Relaxed structures from a DFT study of a C vacancy near the interface of nitrided SiO2 on the polar faces of 4H-SiC

They can include metastable forms and reference structures, such as a clean host or a free molecule. Learned potentials proposed many of the starting structures, and made any amorphous part.

A periodic cell (C82H3N13O62Si122, charge -3, net moment 1 μB), relaxed in HSE06:
282
Lattice="11.0972 0 0 -0.4268 11.089 0 -0.4669 -0.38 26.8402" pbc="T T T"
C 7.996 0.722 0.558
C 2.03 2.091 0.732
C 3.295 7.327 0.729
C 0.21 7.975 0.718
C 10.128 2.972 0.822
C 6.344 6.55 0.783
N 5.007 1.418 0.93
C 1.222 5.092 0.885
N 8.384 8.82 0.928
N 5.415 9.583 0.877
N 10.553 10.996 0.919
N 7.095 3.636 0.991
N 4.197 4.326 0.991
N 9.259 5.857 1.028
N 2.46 10.28 0.96
Si 9.731 1.163 1.331
Si 5.034 7.885 1.325
Si 10.056 9.32 1.345
Si 7.1 10.047 1.298
Si 1.582 0.35 1.396
Si 6.688 1.915 1.386
Si 3.766 2.626 1.385
Si 0.765 3.369 1.449
Si 8.058 7.111 1.442
Si 1.999 8.587 1.378
Si 4.167 10.79 1.396
Si 8.778 4.162 1.47
Si 5.85 4.811 1.468
Si 2.95 5.553 1.464
Si -0.154 6.278 1.51
C 9.681 1.159 3.221
C 5.001 7.806 3.229
C 10.146 9.278 3.249
C 7.14 10.057 3.213
C 1.589 0.424 3.264
C 6.716 1.889 3.263
C 3.721 2.631 3.263
C 0.751 3.374 3.301
C 8.837 4.12 3.323
C 5.861 4.863 3.321
C 2.883 5.6 3.324
C 7.988 7.087 3.307
C 1.997 8.541 3.269
C 4.158 10.759 3.26
C -0.115 6.329 3.35
Si 6.287 0.171 3.886
Si 3.311 0.902 3.891
Si 0.297 1.643 3.887
Si 8.411 2.385 3.903
Si 5.436 3.121 3.918
Si 2.458 3.857 3.938
Si 10.551 4.599 3.942
Si 7.564 5.358 3.943
Si 4.588 6.091 3.927
Si 1.595 6.83 3.939
Si 9.699 7.582 3.942
Si 6.713 8.329 3.889
Si 3.717 9.044 3.89
Si 0.741 9.804 3.932
Si 8.85 10.515 3.874
C 3.352 0.909 5.744
C 0.276 1.668 5.741
C 6.298 0.158 5.79
C 8.417 2.379 5.793
C 5.445 3.122 5.795
C 2.449 3.853 5.813
C 10.552 4.613 5.812
C 7.564 5.357 5.82
C 4.585 6.085 5.809
C 1.598 6.84 5.826
C 9.708 7.59 5.826
C 6.705 8.306 5.791
C 3.728 9.029 5.792
C 8.851 10.51 5.774
C 0.761 9.838 5.853
Si 9.698 1.141 6.408
Si 6.713 1.881 6.423
Si 3.739 2.609 6.435
Si 0.725 3.356 6.439
Si 8.84 4.111 6.414
Si 5.856 4.84 6.431
Si 2.875 5.581 6.427
Si -0.119 6.339 6.43
Si 7.995 7.081 6.434
Si 5.002 7.802 6.431
Si 7.148 10.021 6.421
Si 4.162 10.754 6.425
Si 1.637 0.562 6.461
Si 2.021 8.576 6.462
Si 10.152 9.323 6.455
C 9.631 1.122 8.281
C 6.699 1.864 8.312
C 3.698 2.528 8.285
C 0.693 3.303 8.286
C 8.806 4.108 8.286
C 5.824 4.809 8.319
C 2.868 5.555 8.3
C -0.123 6.329 8.306
C 7.989 7.06 8.328
C 4.999 7.766 8.323
C 10.165 9.322 8.343
C 7.154 9.986 8.316
C 4.222 10.699 8.317
C 2.023 8.566 8.353
Si 1.908 1.472 8.693
Si 10.08 2.84 8.841
Si 7.974 0.632 8.928
Si 4.987 1.353 8.915
Si 7.118 3.588 8.923
Si 4.094 4.252 8.923
Si 1.152 5.037 8.867
Si 9.274 5.812 8.924
Si 6.27 6.531 8.939
Si 8.452 8.795 8.946
Si 5.452 9.479 8.944
Si -0.078 0.022 9.004
Si 3.282 7.284 8.957
Si 0.315 8.057 8.96
Si 2.48 10.343 9.021
C 2.026 1.943 10.671
C 10.07 2.803 10.703
C 1.162 5.062 10.737
C 7.978 0.611 10.836
C 4.995 1.322 10.829
C 7.131 3.572 10.826
C 4.129 4.276 10.845
C 9.271 5.78 10.832
C 6.271 6.513 10.842
C 8.415 8.752 10.847
C -0.147 -0.134 10.921
C 3.282 7.232 10.87
C 0.286 7.998 10.878
C 5.425 9.452 10.857
C 2.451 10.169 10.948
Si 0.753 3.247 11.052
Si 9.695 1.119 11.441
Si 6.689 1.845 11.425
Si 3.666 2.523 11.393
Si 8.865 4.034 11.409
Si 7.988 7.02 11.424
Si 7.124 9.978 11.45
Si 1.584 0.341 11.511
Si 5.847 4.783 11.452
Si 2.838 5.495 11.459
Si -0.112 6.243 11.46
Si 4.985 7.723 11.481
Si 1.997 8.456 11.502
Si 10.111 9.253 11.491
Si 4.149 10.689 11.475
C 0.746 3.272 12.804
C 9.717 1.15 13.35
C 6.681 1.858 13.309
C 3.68 2.566 13.344
C 8.902 4.022 13.338
C 7.998 7.027 13.301
C 7.114 9.983 13.35
C 5.899 4.799 13.382
C 2.823 5.462 13.416
C -0.128 6.213 13.432
C 4.969 7.69 13.415
C 1.966 8.437 13.403
C 10.11 9.272 13.414
C 4.146 10.679 13.379
C 1.587 0.374 13.526
Si 2.209 3.691 13.834
Si -0.363 4.337 13.832
Si 6.258 0.135 13.942
Si 0.36 1.806 13.864
Si 8.404 2.338 13.913
Si 7.662 5.297 13.902
Si 9.68 7.54 13.948
Si 3.686 8.948 13.932
Si 8.807 10.53 13.945
Si 3.33 0.855 14.001
Si 5.405 3.094 13.957
Si 4.548 5.929 14.03
Si 6.7 8.235 13.959
Si 1.564 6.683 14.073
Si 0.717 9.706 14.075
C 0.731 3.279 15.132
H 6.718 8.226 15.443
O 7.955 5.412 15.529
O 3.641 0.95 15.636
O 8.38 2.188 15.564
O 3.494 8.888 15.565
O 8.551 10.724 15.59
N 6.305 0.397 15.696
N 5.363 3.087 15.738
O 4.551 5.661 15.687
N 9.519 7.723 15.676
N 0.739 9.383 15.835
N 1.62 6.742 15.873
Si 7.925 0.749 16.174
H 0.708 3.266 16.22
Si 5.059 1.452 16.273
Si 2.129 8.385 16.273
Si 8.987 6.272 16.419
Si 5.004 4.475 16.707
O 10.347 5.397 16.739
Si -0.612 8.725 16.696
Si 0.601 6.217 17.183
O 6.102 5.154 17.716
O 8.213 6.732 17.739
O 0.022 7.64 17.742
O 7.929 0.869 17.761
O 3.916 3.918 17.827
O 2.579 8.383 17.813
O 9.783 9.648 17.836
O 4.911 1.509 17.899
Si 6.867 6.327 18.509
O 1.146 5.63 18.63
Si 3.991 2.57 18.729
O 5.959 7.661 18.694
O 0.264 0.639 18.813
O 2.506 1.963 18.923
Si 7.621 0.37 19.247
Si 10.007 10.45 19.208
Si 2.457 8.836 19.333
O 6.023 10.33 19.29
O 2.055 10.402 19.352
Si 1.712 0.725 19.538
Si 5.529 8.834 19.723
O 8.99 -0.278 19.764
O 7.425 5.807 19.93
Si 0.666 6.373 20.028
O 3.939 8.775 19.966
O 7.409 1.708 20.123
O 10.124 6.208 20.125
O 1.422 7.832 20.087
O 4.584 2.769 20.214
O -0.382 9.827 20.567
Si 8.788 5.506 20.749
O 8.908 3.876 20.833
O 1.417 0.878 21.136
O 6.207 8.478 21.134
Si 7.896 2.698 21.317
O 1.161 5.684 21.412
Si 5.105 2.614 21.733
O 6.524 3.391 21.848
Si 0.205 10.708 21.825
O 5.442 1.088 22.168
O 8.554 6.093 22.223
O 7.624 10.417 22.155
O 8.615 1.84 22.485
Si 6.614 9.215 22.497
O 10.519 0.101 22.75
O 3.979 3.137 22.744
O 1.259 9.961 22.797
Si 8.96 0.345 23.011
Si 1.271 5.804 23.02
O 5.336 9.833 23.252
O 7.344 8.146 23.409
O 1.84 4.393 23.522
Si 7.731 6.596 23.503
O 2.307 6.951 23.467
Si 5.301 0.256 23.556
O 6.4 5.703 23.694
O -0.112 6.127 23.768
O 3.737 0.239 23.865
Si 3.181 3.68 24.038
Si 2.037 10.398 24.165
O 8.614 0.02 24.563
O 4.571 7.328 24.62
O 6.165 0.884 24.779
O 4.197 4.699 24.764
Si 5.285 5.888 24.846
O 8.643 6.56 24.807
Si 2.985 7.551 24.804
O 2.572 9.088 24.905
O 1.51 0.177 25.113
O 2.638 2.555 25.052
Si 10.121 6.068 25.147
O -0.048 2.194 25.221
O 8.294 2.369 25.345
O 9.966 4.485 25.473
Si 7.621 0.876 25.554
Si 1.422 1.686 25.715
Si 9.74 2.929 25.864
O 2.561 6.761 26.149
O 6.085 5.933 26.226
O -0.3 7.17 26.15
H 0.8 4.732 26.637

A periodic cell (C165H6N26O124Si244, charge +2), relaxed in HSE06:
565
Lattice="10.6704 11.089 0 -11.524 11.089 0 -0.4669 -0.38 26.8402" pbc="T T T"
C -3.533 11.79 0.56
C 7.563 11.79 0.56
C 3.289 7.292 0.702
C 0.205 7.945 0.691
C -9.492 13.15 0.73
C 1.605 13.15 0.73
C 2.862 18.381 0.705
C -0.222 19.033 0.693
C -0.967 2.94 0.818
C -4.759 6.517 0.763
C -1.392 14.028 0.819
C -5.185 17.606 0.763
C 1.216 5.06 0.885
N -2.723 8.788 0.913
N 8.376 8.788 0.915
N -5.691 9.569 0.898
N 5.408 9.567 0.895
N -0.552 10.97 0.922
N 10.546 10.97 0.925
C 0.789 16.148 0.886
N -1.85 5.824 1.034
N -8.646 10.25 0.97
N 2.452 10.25 0.966
N -6.516 12.466 0.952
N 4.582 12.467 0.951
N -4.427 14.696 0.998
N 6.669 14.697 0.997
N -7.328 15.372 1.002
N 3.768 15.374 1
N -2.275 16.912 1.035
Si -6.069 7.854 1.296
Si 5.027 7.855 1.297
Si 1.992 8.551 1.343
Si -1.05 9.288 1.31
Si -3.991 10.01 1.271
Si 7.103 10.009 1.27
Si -1.792 12.223 1.323
Si 9.301 12.225 1.317
Si 1.564 19.637 1.342
Si -1.477 20.375 1.307
Si 0.765 3.334 1.434
Si -2.323 4.137 1.447
Si 2.947 5.52 1.438
Si -3.051 7.078 1.418
Si -6.955 10.759 1.377
Si 4.139 10.759 1.381
Si -9.945 11.414 1.361
Si 1.152 11.415 1.374
Si -4.836 12.991 1.365
Si 6.255 12.992 1.365
Si -7.761 13.679 1.374
Si 3.333 13.678 1.38
Si 0.341 14.42 1.44
Si -2.745 15.223 1.449
Si 2.52 16.605 1.441
Si -3.477 18.164 1.418
Si -0.161 6.251 1.479
Si -5.678 15.868 1.451
Si 5.416 15.868 1.452
Si -0.587 17.336 1.481
C -6.104 7.774 3.214
C 4.993 7.774 3.213
C 1.992 8.498 3.242
C -0.971 9.239 3.224
C -3.968 10.03 3.202
C 7.128 10.03 3.201
C -1.84 12.222 3.229
C 9.255 12.223 3.229
C 1.565 19.587 3.248
C -1.398 20.328 3.229
C 0.746 3.336 3.309
C -2.266 4.088 3.316
C 2.883 5.566 3.308
C -0.12 6.289 3.332
C -3.12 7.058 3.294
C -6.955 10.734 3.272
C 4.142 10.734 3.268
C -9.946 11.47 3.268
C 1.152 11.469 3.265
C -4.812 12.945 3.259
C 6.284 12.945 3.258
C -7.809 13.682 3.278
C 3.287 13.681 3.276
C 0.32 14.423 3.308
C -2.692 15.177 3.317
C -5.667 15.919 3.318
C 5.429 15.919 3.319
C 2.456 16.655 3.311
C -0.546 17.377 3.335
C -3.546 18.147 3.295
Si 8.832 10.486 3.849
Si 0.293 1.611 3.868
Si 2.455 3.836 3.916
Si -0.554 4.567 3.927
Si -3.542 5.331 3.93
Si 4.585 6.066 3.913
Si 1.59 6.791 3.915
Si -1.409 7.541 3.913
Si -4.398 8.299 3.868
Si 6.696 8.299 3.868
Si -7.385 9.002 3.869
Si 3.708 9.007 3.872
Si 0.722 9.74 3.881
Si -2.257 10.487 3.854
Si -5.242 11.231 3.887
Si 5.847 11.23 3.888
Si -8.231 11.962 3.878
Si 2.859 11.959 3.902
Si -0.126 12.693 3.894
Si -3.114 13.441 3.899
Si 7.976 13.445 3.896
Si -6.091 14.181 3.904
Si 4.999 14.179 3.907
Si 2.027 14.918 3.922
Si -0.975 15.648 3.932
Si -3.965 16.418 3.931
Si 4.157 17.152 3.914
Si 1.163 17.872 3.917
Si -1.836 18.624 3.913
Si 0.293 20.824 3.861
C 0.293 1.616 5.793
C 2.448 3.837 5.803
C -0.549 4.57 5.809
C -3.54 5.325 5.811
C 4.581 6.065 5.801
C 1.587 6.792 5.805
C -1.411 7.538 5.8
C -4.404 8.284 5.778
C 6.694 8.284 5.778
C -7.386 9.004 5.781
C 3.71 9.005 5.78
C 0.726 9.737 5.78
C -2.263 10.48 5.762
C 8.834 10.48 5.761
C -5.251 11.228 5.792
C 5.848 11.228 5.79
C -8.228 11.967 5.809
C 2.862 11.964 5.796
C -0.127 12.697 5.786
C -3.112 13.44 5.793
C 7.986 13.44 5.792
C -6.09 14.183 5.796
C 5.006 14.183 5.797
C 2.021 14.926 5.806
C -0.975 15.66 5.812
C -3.966 16.415 5.812
C 4.153 17.154 5.802
C 1.16 17.885 5.809
C -1.834 18.63 5.803
C 0.3 20.828 5.801
Si -9.943 11.473 6.225
Si 0.738 3.353 6.398
Si -2.267 4.087 6.407
Si 2.878 5.573 6.413
Si -0.128 6.309 6.409
Si -3.118 7.051 6.42
Si -6.097 7.779 6.419
Si 4.992 7.787 6.419
Si 2.007 8.517 6.424
Si -0.98 9.259 6.413
Si -3.966 9.998 6.407
Si 7.12 9.998 6.406
Si -6.946 10.718 6.406
Si 4.138 10.73 6.415
Si 1.154 11.459 6.401
Si -1.833 12.198 6.397
Si 9.247 12.194 6.385
Si 6.276 12.948 6.417
Si -4.813 12.95 6.419
Si -7.79 13.708 6.402
Si 3.301 13.689 6.414
Si 0.31 14.423 6.412
Si -2.69 15.173 6.409
Si -5.67 15.917 6.421
Si 5.425 15.912 6.424
Si 2.451 16.651 6.417
Si -0.556 17.391 6.413
Si -3.548 18.14 6.419
Si 1.593 19.595 6.418
Si -1.421 20.346 6.406
C -1.391 1.107 8.266
C 0.731 3.317 8.28
C -2.27 4.089 8.279
C -5.25 4.823 8.312
C 2.879 5.561 8.293
C -0.134 6.304 8.286
C -3.117 7.046 8.313
C -6.107 7.78 8.312
C 4.993 7.777 8.311
C -9.104 8.526 8.319
C 2.005 8.511 8.322
C -0.98 9.26 8.307
C -3.976 9.998 8.302
C 7.129 9.995 8.302
C -6.973 10.739 8.306
C 4.14 10.727 8.312
C 1.157 11.453 8.281
C -1.835 12.192 8.275
C -4.819 12.951 8.308
C 6.285 12.952 8.307
C -7.791 13.678 8.281
C 3.308 13.695 8.292
C 0.31 14.426 8.293
C -2.696 15.178 8.281
C -5.677 15.907 8.311
C 2.448 16.657 8.296
C -0.559 17.4 8.29
C -3.539 18.136 8.313
C -1.387 20.355 8.301
Si -1.015 2.846 8.869
Si -3.969 3.595 8.938
Si 1.17 5.11 8.893
Si -1.831 5.807 8.934
Si -4.822 6.543 8.948
Si 6.27 6.549 8.947
Si -2.684 8.772 8.942
Si 8.397 8.769 8.947
Si 5.415 9.495 8.949
Si -0.542 10.983 8.937
Si -3.533 11.719 8.937
Si 7.545 11.713 8.942
Si -6.513 12.46 8.947
Si 4.569 12.454 8.941
Si -9.47 13.243 8.906
Si 1.609 13.166 8.889
Si -1.43 13.925 8.867
Si -4.389 14.682 8.939
Si 0.736 16.181 8.893
Si -2.256 16.89 8.937
Si 4.146 4.342 8.954
Si -7.796 7.268 8.967
Si 3.288 7.284 8.958
Si 0.292 8.023 8.953
Si -5.665 9.483 8.956
Si -8.583 10.156 9.013
Si 2.429 10.236 8.956
Si 10.453 10.955 8.981
Si 3.719 15.415 8.952
Si -0.138 19.097 8.964
C -1.017 2.835 10.709
C 1.165 5.105 10.745
C -9.486 13.138 10.732
C 1.621 13.154 10.746
C -1.439 13.923 10.713
C -3.96 3.598 10.828
C -1.826 5.801 10.831
C -4.823 6.545 10.839
C -2.683 8.78 10.831
C -5.685 9.484 10.846
C 5.414 9.482 10.845
C -11.627 10.992 10.836
C -0.534 10.991 10.839
C -3.535 11.722 10.83
C 7.563 11.721 10.829
C -6.529 12.454 10.831
C 4.567 12.454 10.832
C -4.385 14.686 10.829
C 0.739 16.196 10.75
C -2.252 16.888 10.834
C -5.25 17.632 10.838
C -3.109 19.868 10.831
C -7.818 7.27 10.863
C 3.279 7.267 10.861
C 0.279 8.016 10.857
C -8.677 10.231 10.867
C 2.424 10.227 10.864
C -7.38 15.413 10.853
C 3.72 15.418 10.857
C -0.149 19.102 10.86
Si 0.717 3.342 11.139
Si 0.306 14.42 11.143
Si -1.4 1.156 11.443
Si -2.239 4.07 11.44
Si -3.107 7.05 11.437
Si -1.811 12.232 11.438
Si -4.815 12.964 11.443
Si 6.268 12.965 11.442
Si -2.656 15.149 11.441
Si -3.535 18.131 11.438
Si -5.234 4.822 11.483
Si 2.844 5.542 11.494
Si -0.124 6.28 11.491
Si -6.109 7.748 11.501
Si 4.984 7.75 11.496
Si -9.119 8.475 11.497
Si 1.984 8.495 11.487
Si -0.979 9.282 11.477
Si -3.973 10.001 11.457
Si 7.114 9.998 11.459
Si -6.939 10.732 11.472
Si 4.138 10.726 11.463
Si -9.937 11.482 11.523
Si 1.164 11.483 11.505
Si -7.807 13.688 11.465
Si 3.277 13.688 11.464
Si -5.656 15.91 11.482
Si 2.416 16.623 11.496
Si -0.549 17.354 11.496
Si -1.41 20.351 11.484
C 0.742 3.319 12.857
C 0.307 14.418 12.866
C -1.368 1.169 13.328
C -2.191 4.048 13.349
C -3.098 7.059 13.296
C -3.99 10.009 13.337
C 7.107 10.009 13.337
C -6.962 10.711 13.348
C 4.137 10.711 13.349
C -1.796 12.26 13.332
C -4.841 12.974 13.306
C 6.257 12.974 13.306
C -3.526 18.148 13.296
C -5.19 4.831 13.391
C 2.823 5.499 13.423
C -0.127 6.248 13.436
C -6.129 7.72 13.414
C 4.967 7.72 13.411
C -9.131 8.484 13.367
C 1.967 8.482 13.366
C -0.986 9.313 13.382
C -7.838 13.698 13.361
C 3.261 13.702 13.368
C -2.621 15.137 13.354
C -5.619 15.92 13.389
C 2.397 16.59 13.427
C -0.555 17.34 13.441
C -1.413 20.403 13.379
C -9.932 11.503 13.48
C 1.165 11.505 13.488
Si 0.357 1.84 13.888
Si -2.694 2.359 13.923
Si 2.212 3.736 13.878
Si -0.372 4.382 13.887
Si -3.431 5.333 13.922
Si -7.414 8.979 13.929
Si 3.681 8.982 13.927
Si -2.295 10.555 13.945
Si 8.797 10.553 13.944
Si -5.266 11.252 13.947
Si 5.825 11.252 13.946
Si -0.068 12.928 13.89
Si -3.116 13.445 13.925
Si 1.783 14.822 13.884
Si -0.8 15.467 13.899
Si -3.858 16.42 13.922
Si -1.42 7.584 13.957
Si -4.396 8.264 13.969
Si 6.697 8.263 13.968
Si -8.187 11.978 14.003
Si 2.908 11.978 14.004
Si -6.099 14.218 13.991
Si 4.993 14.217 13.993
Si -1.849 18.669 13.958
Si -6.545 5.957 14.059
Si 4.551 5.96 14.056
Si 1.566 6.734 14.084
Si -10.381 9.737 14.069
Si 0.718 9.742 14.067
Si 1.139 17.817 14.089
C 0.736 3.296 15.169
C 0.307 14.386 15.179
H -4.385 8.26 15.448
H 6.712 8.261 15.447
O -3.128 5.454 15.529
O -7.621 8.946 15.545
O 3.483 8.94 15.545
O -3.561 16.549 15.529
O -2.702 2.189 15.556
O -2.555 10.741 15.573
O 8.549 10.743 15.571
O -7.887 12.062 15.619
O 3.216 12.061 15.622
O -3.139 13.279 15.56
O 4.546 5.671 15.689
N -1.591 7.78 15.664
N -5.229 11.506 15.682
N 5.874 11.507 15.683
N -6.156 14.196 15.745
N 4.949 14.196 15.748
O 4.121 16.76 15.692
N -2.021 18.874 15.663
N 0.737 9.425 15.806
N 0.305 20.519 15.804
N 1.634 6.795 15.856
N 1.205 17.89 15.859
Si -3.606 11.846 16.192
Si 7.494 11.847 16.191
H 0.717 3.269 16.256
Si -8.972 8.443 16.291
Si 2.13 8.438 16.287
Si -6.471 12.56 16.291
Si 4.629 12.559 16.292
H 0.292 14.356 16.267
Si -2.1 6.322 16.429
Si -2.533 17.416 16.43
O -0.727 5.446 16.681
Si -0.616 8.779 16.695
Si -6.51 15.588 16.737
Si 4.59 15.585 16.738
O -1.16 16.542 16.685
Si -1.049 19.872 16.695
Si 0.615 6.258 17.177
Si 0.184 17.351 17.179
O -4.966 5.181 17.702
O -2.866 6.767 17.746
O 0.03 7.683 17.712
O -5.394 16.271 17.7
O -3.299 17.864 17.745
O -0.396 18.78 17.711
O -8.519 8.449 17.814
O 2.583 8.43 17.811
O -1.307 9.704 17.821
O -3.62 11.959 17.767
O 7.486 11.96 17.765
O -7.595 15.021 17.838
O 3.503 15.02 17.839
O -1.742 20.794 17.822
O -6.625 12.609 17.901
O 4.477 12.609 17.904
Si -4.211 6.348 18.524
Si -4.642 17.439 18.525
O 1.156 5.658 18.603
O 0.728 16.752 18.604
O -5.124 7.674 18.695
O 5.965 7.673 18.697
O 0.287 0.659 18.826
O -0.152 11.757 18.835
Si -7.527 13.677 18.758
Si 3.57 13.674 18.757
O -9.009 13.079 18.959
O 2.088 13.076 18.953
Si -1.081 10.479 19.218
Si -1.506 21.57 19.218
Si 2.463 8.858 19.349
O -5.075 10.337 19.31
O 6.031 10.336 19.308
Si -3.905 11.464 19.27
Si 7.195 11.468 19.269
Si -8.631 8.861 19.358
O -9.021 10.427 19.389
O 2.061 10.422 19.363
Si -9.8 11.835 19.574
Si 1.293 11.833 19.567
Si -5.561 8.836 19.737
Si 5.533 8.84 19.736
O -2.529 10.822 19.767
O 8.576 10.837 19.772
O -3.648 5.804 19.927
O -4.075 16.893 19.925
Si 0.684 6.376 20.025
O -7.15 8.765 19.976
O 3.944 8.781 19.973
Si 0.256 17.467 20.027
O -0.95 6.203 20.121
O 1.428 7.838 20.077
O -4.107 12.807 20.137
O 6.987 12.81 20.135
O -1.378 17.294 20.12
O 0.999 18.929 20.078
O -6.903 13.876 20.223
O 4.189 13.874 20.225
O -0.376 9.829 20.564
O -0.801 20.919 20.564
Si -2.286 5.505 20.75
Si -2.714 16.594 20.748
O -2.17 3.878 20.852
O -2.597 14.967 20.85
O -4.88 8.464 21.144
O 6.209 8.464 21.145
O -10.108 11.97 21.17
O 1.001 11.962 21.167
Si -3.181 2.7 21.333
Si -3.605 13.789 21.334
O 1.196 5.669 21.395
O 0.768 16.76 21.396
Si -6.394 13.699 21.743
Si 4.701 13.698 21.744
Si -10.887 10.694 21.831
Si 0.213 10.692 21.829
O -4.976 14.469 21.887
O 6.119 14.469 21.887
O -2.526 6.107 22.22
O -3.477 10.415 22.163
O 7.617 10.413 22.16
O -6.083 12.164 22.174
O 5.014 12.163 22.174
O -2.953 17.195 22.22
O -2.459 1.833 22.498
Si -4.478 9.206 22.502
Si 6.615 9.205 22.503
O -2.883 12.924 22.5
O -0.568 0.064 22.778
O -9.835 9.932 22.802
O 1.26 9.928 22.803
O -0.991 11.159 22.773
O -7.527 14.21 22.758
O 3.57 14.21 22.76
Si 1.298 5.778 22.997
Si -2.548 11.421 23.002
Si 8.545 11.419 23
Si 0.872 16.867 22.999
O -5.759 9.815 23.267
O 5.338 9.816 23.272
O -3.748 8.149 23.434
O 7.347 8.148 23.432
O 1.842 4.367 23.531
Si -3.362 6.598 23.488
O 2.346 6.914 23.46
Si -6.232 11.325 23.548
Si 4.862 11.326 23.548
O 1.415 15.456 23.531
Si -3.788 17.687 23.488
O 1.919 18.003 23.462
O -4.698 5.705 23.686
O -5.122 16.791 23.687
O -0.086 6.111 23.752
O -0.512 17.202 23.755
O -7.789 11.301 23.892
O 3.305 11.301 23.889
Si 3.192 3.666 24.034
Si 2.764 14.753 24.035
Si -9.059 10.362 24.162
Si 2.035 10.361 24.163
O -2.897 11.108 24.57
O 8.194 11.107 24.569
O -6.514 7.32 24.71
O 4.585 7.319 24.704
O 4.198 4.685 24.785
Si -5.804 5.866 24.838
Si 5.294 5.866 24.837
O -2.454 6.531 24.805
Si -8.109 7.525 24.8
Si 2.989 7.525 24.798
O -5.379 11.955 24.796
O 5.714 11.958 24.797
O 3.768 15.777 24.785
O -2.88 17.623 24.804
O -8.546 9.054 24.936
O 2.553 9.054 24.935
Si -0.969 6.05 25.102
O -10.005 11.23 25.14
O 1.09 11.23 25.138
O -8.873 13.637 25.076
O 2.224 13.636 25.076
Si -1.396 17.138 25.104
O -0.046 2.169 25.234
O -0.472 13.26 25.234
O -2.82 2.366 25.372
O -3.246 13.455 25.373
O -1.115 4.474 25.495
Si -3.915 11.954 25.516
Si 7.178 11.955 25.514
O -1.544 15.564 25.497
Si 1.434 1.662 25.683
Si 1.006 12.75 25.687
Si -1.359 2.915 25.836
Si -1.784 14.003 25.839
O 2.538 6.716 26.142
O -0.298 7.138 26.143
O 2.107 17.809 26.146
O -0.727 18.229 26.145
O -4.988 5.868 26.228
O -5.414 16.958 26.228
H 0.787 4.685 26.636
H 0.36 15.774 26.637
